First-principles data

rutile (titanium dioxide), Mo in an interstitial position (Mo_i) | DFT (r2SCAN) (remark: this charge state isn't settled) | Bader charge on Mo for defect charge state q = +6: 2.84 e | Bader charge on Mo for defect charge state q = +2: 1.83 e | Bader charge on Mo for defect charge state q = +1: 1.64 e | Bader charge on Mo for defect charge state q = 0: 1.47 e